Calculated properties

amorphous InGaZnO₄ quenched at 3 K/ps, Zn atom (bonded to 4 O; to 5 O without the defect; 3.64 Å from the defect) at interstitial H (charge -1; as a hydroxyl; nearest metals Ga at 2.6 Å, Ga at 2.6 Å, Zn at 3.1 Å, Zn at 3.1 Å and Zn at 3.2 Å) by r2SCAN (remark: not checked against measurements; a learned potential made the glass; metals trap two of the electrons, and in HSE06 such forms are almost never as stable as charge +1; includes a lasting rearrangement of the glass; without the cell's charged background, about 0.2 eV higher per unit of positive charge; with the core hole its sign may differ) -> initial-state Zn 1s binding-energy shift (relative to its element's mean in the defect-free film) 0.71 eV, initial-state Zn 1s binding-energy shift (relative to the same atom without the defect) 0.78 eV